Formula & Symmetry & Method & Result \\
\hline
CaLa2Ag & Immm & DFT (r2SCAN) & Ca 3d partial density of states at the Fermi level per eV per Ca atom 0.41; La 5d partial density of states at the Fermi level per eV per La atom 1.77; La 4f partial density of states at the Fermi level per eV per La atom 0.14; Ag 4d partial density of states at the Fermi level per eV per Ag atom 0.093 \\
CaLaCu2 & Fm-3m & DFT (r2SCAN) & Ca 3d partial density of states at the Fermi level per eV per Ca atom 0.46; La 5d partial density of states at the Fermi level per eV per La atom 1.15; La 4f partial density of states at the Fermi level per eV per La atom 0.14; Cu 3d partial density of states at the Fermi level per eV per Cu atom 0.083 \\